crystal	symmetry	system	functional	result
AgCu2VSe4	P-42m	at 300 K	r2SCAN	lattice contribution to the thermal conductivity 3.6 W/m-K; phonon thermal conductivity of the isotopically pure crystal 3.6 W/m-K; lattice thermal conductivity of a polycrystal with 100 nm grains 1.8 W/m-K; lattice thermal diffusivity 2.2 mm²/s; ρc_v 1.62 MJ/(m³ K); anharmonic phonon linewidth as a percentage of phonon frequency (weighted by heat capacity) 2.2
LaMgCuP2	P3m1	at 300 K	r2SCAN	κ<sub>L</sub> along a 2.5 W/m-K; lattice thermal conductivity κ<sub>l</sub> in the b direction 2.5 W/m-K; c-axis lattice thermal conductivity 1.2 W/m-K
RhPSe	P2<sub>1</sub>3	at 600 K	r2SCAN	lattice contribution to the thermal conductivity 16 W/m-K; phonon thermal conductivity of the isotopically pure crystal 17 W/m-K; lattice thermal conductivity of a polycrystal with 100 nm grains 9.8 W/m-K; lattice thermal diffusivity 6.7 mm²/s; ρc_v 2.43 MJ/(m³ K); anharmonic phonon linewidth as a percentage of phonon frequency (weighted by heat capacity) 0.59
AlCd<sub>2</sub>AgTe<sub>4</sub>	I-42m	at 300 K	r²SCAN+rVV10	κ<sub>L</sub> along a 2.1 W/m-K; lattice thermal conductivity κ<sub>l</sub> in the b direction 2.1 W/m-K; c-axis lattice thermal conductivity 2.1 W/m-K